Calculated properties

Q: What does r2SCAN+rVV10 give for thiophene adsorbed on bare NiSi(010), in the setting Pnma, whose b is the shortest axis (intact molecule, surface coverage 0.89 nm^-2) (remark: the thin slab distorts; the surface is metastable, as it has a lower form)?
A: The shortest adsorbate–surface S–Si distance is 2.47 angstrom, the shortest adsorbate–surface C–Ni distance is 2.10 angstrom, the shortest adsorbate–surface C–Si distance is 1.95 angstrom, the largest change in d(C–C) from the free to the adsorbed molecule is 0.187 angstrom, the maximum adsorption-induced S–C bond length change is 0.155 angstrom and the maximum adsorption-induced C–H bond length change is 0.015 angstrom.